First-principles data

compound  symmetry  method  mixing enthalpy with respect to I-42d AgGaS2 and I-42d AgAlS2 [meV per atom]
ordered AgAl0.25Ga0.75S2  C2  HSE06  0.597